First-principles data

GaAlCd2Ti2Hf2 in Pmm2, no. 25
functional: PBEsol
computed E_gap: 0.00 eV